crystal; system; method; remark; segregation energy from its most stable site in bulk Cu (negative if bound) (most stable site) [eV]
W solute at the Σ19(331)[11̄0] STGB in fcc Cu; areal solute density 0.9 atoms/nm²; r2SCAN meta-GGA; this method missed its lab check; -0.38